Hg2SiTe4 (I-42m); DFT-PBEsol; formation energy from the elements: -0.09 eV/atom
Zr3RhCo2Ga3 (P-62m), (10-10) surface, 12.0 Å film; HSEsol (remark: doubtful: it includes the strain energy of another functional's geometry); surface energy: 2.43 J/m^2
ordered In0.8Al0.2As (I-4); DFT-PBEsol; polycrystalline shear modulus in the Voigt-Reuss-Hill approximation: 28.54 GPa; Young's modulus E in the Hill approximation: 73.64 GPa; elastic constant C11: 90.38 GPa; elastic constant C12: 39.00 GPa; elastic constant C13: 45.84 GPa; elastic constant C33: 83.51 GPa
AlB2-type ScZn2; DFT (r2SCAN); DOS near E_F (about ±0.2 eV): 0.600 states/eV per atom; Fermi-surface average of v_F: 5.309 10⁵ m/s
TiPtSi (P63mc), Au-for-Pt substitution (AuPt), 1 out of 12; DFT (r2SCAN); cell parameter a: 4.130 Å; unit-cell edge length c: 6.253 Å; avg. dopant–NN distance (7 neighbors): 2.599 Å; volume change per atom: 0.253 %
RuB2 (Pmmn), S substituting for B, 1 in 16; optPBE-vdW; DOS near E_F (about ±0.4 eV): 0.296 states/eV per atom
Ca2Al2O5 (Ima2), Sb-for-Ca substitution (SbCa), 1 out of 8; hybrid DFT (HSE06); substitution energy E_sub: 7.00 eV
Hf2ZrTiN2 (Amm2), (010) surface, 7.5 Å film; DFT-PBEsol; surface energy: 2.50 J/m^2
Rb4SeTe (R-3m), neutral Rb vacancy (4-fold site), 24-atom cell; hybrid DFT (HSE06); computed largest energy gap near the Fermi level: 2.342 eV; computed HOMO-LUMO energy gap ΔE_HL: 0.000 eV; net spin magnetisation per cell: 1 μ_B; highest spin magnetic moment among all atomic sites: 0.201 μ_B
Ta3W2Mo3 (Immm), (010) surface, 6.7 Å film; DFT (LDA) (remark: doubtful: it includes the strain energy of another functional's geometry); surface energy: 3.58 J/m^2
SnS (P212121), (001) surface, 8.3 Å film; DFT-PBEsol; mean nearest-neighbor separation: 2.565 Å; slab thickness d between the centres of the outermost atoms: 6.318 Å; shortest nearest-neighbor distance: 2.507 Å
InB4P5 (Cm), neutral P vacancy (VP) (next to 3 B), cell size N_atoms = 30; SG4; DOS near E_F (about ±0.4 eV): 0.119 states/eV per atom
L12 Fe3Pt(311) surface, 6.6 Å thick layer; DFT (LDA) (remark: doubtful: it includes the strain energy of another functional's geometry); surface energy: 3.01 J/m^2
Ba3Ge2Si2 (Immm), neutral Ge interstitial, 35-atom cell, from the pure elements; DFT (r2SCAN) (remark: doubtful: two programs disagree under PBEsol); E_f: 0.82 eV
Mn5ZnGa4 (P4/mmm), (101) surface, 7.9 Å film; HSE03; computed E_g: 0.00 eV
ε-In2S3(11-20) surface, 9.9 Å thick layer; hybrid DFT (HSE06); computed smallest valence-to-conduction band gap at the same k-point: 1.507 eV [observed: bulk In2S3 (β, I41/amd): smallest direct gap = 2.03 eV (300 K, optical)]
EuHg(110) surface (Pm-3m), 13.4 Å thick layer; hybrid DFT (HSE06); work function φ: 2.90 eV
ordered Sc0.25In0.25Ga0.5N (R-3m), neutral Sc vacancy (VSc), supercell size: 32 atoms, reference: pure elements; r²SCAN-L (remark: doubtful: it includes the strain energy of another functional's geometry); E_f: 8.30 eV
ordered Mg0.25Zn0.75O(100) surface (I4/mmm), 10.6 Å thick layer; hybrid DFT (HSE06); mean nearest-neighbor separation: 2.110 Å; slab thickness d between the centres of the outermost atoms: 8.571 Å; shortest nearest-neighbor distance: 2.070 Å
TiNbO4(100) surface (Pmma), 3.9 Å thick layer; MACE-MPA-0 (machine-learned potential); surface energy: 0.37 J/m^2
Fe2CoPtB2(110) surface (Fmm2), 3.7 Å thick layer; DFT (r2SCAN); surface energy: 1.98 J/m^2
TiCl2 (R3m), 2D sheet, layer number N = 1; r²SCAN+D3(BJ); mean nearest-neighbor separation: 2.454 Å; distance between the outermost atomic planes: 3.163 Å; cell parameter a: 3.250 Å
Zr2Ag2In3Sn (Fmmm); DFT (LDA); DOS near E_F (about ±0.4 eV): 0.375 states/eV per atom
Ba2Al3 (P-1), Sn-for-Al substitution (SnAl) (site 1 of 2), 1 out of 18; DFT (r2SCAN); substitution energy E_sub: -0.63 eV